First-principles data

[HSE06] tin silicide (SnSi₁₁) (P31m, trigonal), neutral Si-site vacancy (site 5 of 5), 36-atom simulation cell (remark: doubtful): M_tot per cell = 0.500 μ_B, largest atomic spin magnetic moment = 0.147 μ_B
[BEEF-vdW] intermetallic Mg₂Zn₃Al₂, (010) film, ≈10-Å-thick layer with the outermost Mg substituted by Ag, indices in the ordered crystal's lattice basis (remark: doubtful): average DOS within approximately ±0.2 eV of the Fermi level = 0.416 states/eV per atom
[r²SCAN+D4] GaAl₃P₂As₂ (P1̄, triclinic): atomic volume = 22 Å3/atom
[r2SCAN] ilmenite-type calcium stannate, Co replacing Sn, 1 out of 8: calculated HOMO-LUMO gap = 0.889 eV
[LDA (VWN)] (001) intermetallic ScAu₃ surface (Pmmn, orthorhombic), 10.0 Å slab: average DOS within approximately ±0.2 eV of the Fermi level = 0.464 states/eV per atom
[HSE06] (010) intermetallic TaW₃Mo₄ surface (Immm, orthorhombic), 8.9 Å slab: calculated band gap E_g = 0.0 eV
[TM] zirconium indium nitride (Zr₄In₂N) (I4₁/amd, tetragonal): average DOS within approximately ±0.4 eV of the Fermi level = 0.622 states/eV per atom
[r2SCAN] Cd3S2Se (Fdd2), (010) surface, 18.8 Å film: electron affinity = 4.5 eV
[PBEsol] vanadyl molybdate (P4/n, tetragonal), Ta replacing Mo, 1 out of 4: substitution energy = -2.6 eV
[r2SCAN] cubic magnesium nitride, Ni replacing Mg, 1 out of 24: substitution energy = 2.6 eV
[rev-vdW-DF2] SnW₃S₇Se (P3m1, trigonal), neutral W-site vacancy (site 2 of 3), 36-atom cell, μ_i = μ_i(pure element) (remark: doubtful: it includes the strain energy of another functional's geometry): formation energy E_f = 5.3 eV
[PBEsol] Mg2OS (I-42d): ΔE_f = -2.0 eV/atom
[HSE06] (101̄1) intermetallic Pd₂AuBi₄ surface (R3̄m, rhombohedral), 3.9 Å slab: average DOS within approximately ±0.2 eV of the Fermi level = 0.137 states/eV per atom
[LDA] titanium cobalt sulfide (Ti₃CoS₆) (R3̄, rhombohedral), (112̄0) surface, 5.7 Å slab: calculated band gap E_g = 0.0 eV; vs measured: bulk Co0.3333TiS2 (alloy): band gap = 0 eV (a metal, no gap)
[PBEsol] zirconium niobium nitride (ZrNbN) (P4/nmm, tetragonal), (100) surface, 6.6 Å slab: average DOS within approximately ±0.2 eV of the Fermi level = 0.734 states/eV per atom
[r2SCAN] Sc₄SbS₃ (P6₃/mmc, hexagonal), Mn replacing Sb, 1 out of 6: average DOS within approximately ±0.4 eV of the Fermi level = 0.490 states/eV per atom, spin polarization near E_F = -1.60 %, M_tot per cell = 4.332 μ_B, largest atomic spin magnetic moment = 4.486 μ_B
[PBEsol] Zn₅S₃Te₂ (R3m, rhombohedral), Bi replacing S (site 3 of 3), 1 out of 12 (remark: doubtful: the moment doesn't fit the electron count, so bands are partly filled on this k-mesh): calculated largest energy gap near the Fermi level = 0.254 eV, calculated HOMO-LUMO gap = 0.000 eV
[r2SCAN] GaTa₂C MAX phase (P6₃/mmc, hexagonal), S replacing C, 1 out of 8 (remark: doubtful): substitution energy = 2.6 eV
[HSE06] Ir3PtNi4Si8 (Pm), neutral Ir vacancy (next to 4 Ir and 6 Si), 32-atom cell, from the pure elements (remark: doubtful: it includes the strain energy of another functional's geometry): formation energy E_f = 2.3 eV
[PBEsol] (0001) intermetallic TiRh₃ surface (P6₃/mmc, hexagonal), 10.8 Å slab: surface energy = 2.4 J m-2
[HSE06] indium vanadate-V, Ag replacing In, 1 out of 4 (remark: doubtful: it includes the strain energy of another functional's geometry): substitution energy = 6.1 eV
[LDA] cadmium zinc telluride (Cd₃Zn₅Te₈) (Pmm2, orthorhombic), neutral antisite Zn on the Te sublattice (site 2 of 6), 32-atom cell, μ_i = μ_i(pure element) (remark: doubtful: it includes the strain energy of another functional's geometry): formation energy E_f = 3.1 eV
[HSE06] yttrium nickel indium silicide (Y₃NiIn₃Si₂) (P31m, trigonal), neutral Y-site vacancy, 27-atom simulation cell: average DOS within approximately ±0.4 eV of the Fermi level = 0.360 states/eV per atom
[PBEsol] copper cobalt sulfide (CuCoS₂), (11-20) film, ≈12-Å-thick layer with the outermost Co substituted by Ni, indices in the ordered crystal's lattice basis: average DOS within approximately ±0.2 eV of the Fermi level = 0.274 states/eV per atom
[r2SCAN] Zn6S5Se (P31m), (10-10) surface, 11.4 Å film: surface energy = 0.5 J m-2
[PBEsol] rubidium lithium tin chloride (RbLiSnCl₆) (P312, trigonal): atomic volume = 29 Å3/atom
[PBEsol] CuAl2AsSe2 (F222) (remark: doubtful: it relaxed to a cell whose proportions differ from the given one's by over 8%): elastic stiffness constant C33 = 98.96 GPa, elastic stiffness constant C44 = 40.42 GPa, Poisson's ratio (Voigt–Reuss–Hill average) = 0.312, longitudinal sound speed in the polycrystalline material = 5.086 km s⁻¹, S-wave velocity of the polycrystalline material = 2.659 km s⁻¹, Debye temperature from elastic wave velocities = 316.3 K
[HSE06] Pt4Ni3Sn (I4/mmm), (100) surface, 5.8 Å film (remark: doubtful: the cells may be in different spin or electronic states, so their differences needn't come from the stated change): average DOS within approximately ±0.2 eV of the Fermi level = 0.370 states/eV per atom, spin polarization near E_F = -27.93 %, largest atomic spin magnetic moment = 1.299 μ_B
[rev-vdW-DF2] BaScAu (P4/nmm), (100) surface, 9.6 Å film: electron work function = 2.7 eV
[PBEsol+U] (001) wolframite-type ferric vanadate surface (P2/c, monoclinic), 4.8 Å slab (remark: not the ground state): magnetic moment = 0.8 μB/atom
[HSE06] hafnium tantalum niobium carbide (Hf₃TaNb₂C₆) (C2/m, monoclinic), (010) surface, 4.8 Å slab (remark: doubtful: it includes the strain energy of another functional's geometry): surface energy = 3.8 J m-2
[r2SCAN] (100) intermetallic HfPtPdCu surface (I4̄m2, tetragonal), 5.9 Å slab: average distance from each atom to its closest neighbor = 2.708 Å, height difference between the highest and lowest nuclei in the film = 3.994 Å, smallest interatomic separation = 2.670 Å